Simulation summary

Li2Al3Si [P-4m2] by r2SCAN meta-GGA -> density 1.83 g/cm³, energy above competing phases 187 meV/atom, cohesive energy 3.10 eV/atom, states at Fermi level 0.21 per eV per atom